With DFT-PBE, we obtain for Al substituting for Sn (next to 1 C) in Sn2CGe [Cm] (1 in 18) a ΔE_sub of -0.8 eV. With DFT-PBEsol, we obtain for Ti3MnO8 [P63mc, #186] a maximum atom-resolved spin moment of 2.727 Bohr magnetons. With HSE06@PBE, we obtain for a two-dimensional (2D) nanosheet of HfPtS4 [P2/m, #10] (2-layer stack) a CBM depth below vacuum of 4.9 eV. With DFT-PBE, we obtain for hafnium(IV) silicate (1 1 0) [F-43m, #216] (8.7 Å slab) a CBM depth below vacuum of 5.1 eV. Calculations on Ga substituting for Sn in SnSi2Ge3 [P3m1] (1 in 4) with DFT-PBE yield a density of states N(E) averaged over approximately EF ± 0.4 eV of 0.100 states/eV per atom. Calculations on MnP-type IrSi [Pnma] with DFT-PBE yield a density of states N(E) averaged over approximately EF ± 0.2 eV of 0.402 states/eV per atom. Calculations on Hf6FeGa2 [P-62m, #189] with DFT-PBEsol yield a cell length a of 7.699 Å and a c lattice constant of 3.283 Å. With DFT-PBE, we obtain for HgCd2S2Se [P3m1, #156] a cell length a of 4.272 Å, a c lattice constant of 10.48 Å, a density of 5.698 g/cc, a mean nearest-neighbour distance of 2.600 Å and a minimum distance between any two atoms of 2.579 Å. Calculations on Sb2SeSI2 [Pmc21, #26] with r2SCAN+rVV10 (remark: doubtful: it includes the strain energy of another functional's geometry) yield an energy relative to the composition-weighted average of SbSeI and SbSI in their Pnma forms of 4.085 meV/atom. With DFT (LDA), we obtain for Ga2AlSb3 (1 0 0) [Imm2, #44] (6.6 Å slab) (remark: doubtful: the gap is so narrow that the bands may be crossed or inverted) a computed bandgap energy of 0.1 eV. With HSE06@PBE, we obtain for MgCdTe2 (11-20) [P3m1, #156] (4.6 Å slab) a computed smallest direct gap of 3.312 eV. Calculations on GaAl4P3Sb2 [R3m, #160] with DFT-PBEsol yield a cell length a of 4.055 Å, a c lattice constant of 49.93 Å, a density of 3.602 g/cc, a mean nearest-neighbour distance of 2.438 Å and a minimum distance between any two atoms of 2.366 Å. With r2SCAN+D3(BJ), we obtain for a two-dimensional (2D) nanosheet of BiAsSe2Te [R3m, #160] (2-layer stack) (remark: doubtful) an ionization potential (IP) of 5.7 eV. Calculations on a sheet of H2MnO2 with DFT (LDA) yield an ionization potential (IP) of 1.4 eV. With PBE+D3(BJ), we obtain for a two-dimensional (2D) nanosheet of nickel hexathiohypodiphosphate [C2/m, #12] (1-layer-thick film) (remark: not the ground state) a cleavage energy of 0.4 J m⁻². With DFT-PBE, we obtain for Ni2GaSb [Pmn21, #31] (remark: doubtful: it includes the strain energy of another functional's geometry) a formation energy per atom of -0.2 eV per atom. With SevenNet-l3i5 (machine-learned potential), we obtain for Sb substituting for Cd (site 3 of 3) in CdZnTe2 [P3m1] (1 in 12) a ΔE_sub of 1.4 eV. Calculations on In-site Hg (Hg(In)) in YScInN3 [P3m1, #156] (sublattice concentration 1/4) with DFT-PBEsol (remark: doubtful) yield a net spin magnetization integrated over the cell of 0.271 Bohr magnetons and a maximum atom-resolved spin moment of 0.025 Bohr magnetons. With DFT-PBE, we obtain for Ge2SnSiO8 [P1, #1] (remark: doubtful) a hole effective mass (harmonic mean over directions) of 7.869 m0. Calculations on a neutral Sn-on-C antisite defect (Sn(C)) (site 1 of 3) in tin monocarbide [P63mc, #186] (36 atoms per supercell) with DFT-PBEsol yield a mean radial shift ⟨Δr⟩ of the defect's first neighbours (negative if inward) of 0.380 Å and a max. displacement of host atoms of 0.381 Å. With DFT-PBE, we obtain for pyrite-type palladium diantimonide (1 1 1) (7.5 Å slab) a density of states N(E) averaged over approximately EF ± 0.4 eV of 0.416 states/eV per atom. Calculations on CdHgZn2S4 [Cm] with PET-MAD-S 1.6 (machine-learned potential) yield a lowest zone-center optical phonon frequency (negative if imaginary) of 28.01 cm^-1. Calculations on Te-site Bi (Bi(Te)) in zincblende beryllium telluride (sublattice concentration 1/16) with MS2 yield a computed widest gap in the density of states around EF of 1.980 eV and a computed HOMO-LUMO gap of 0.000 eV. Experiment gives undoped BeTe (F-43m) a band gap of 2.8 eV (indirect). With DFT-PBEsol, we obtain for HfCoNiSi2 [I-4m2] a cell volume per atom of 13 Å^3/atom.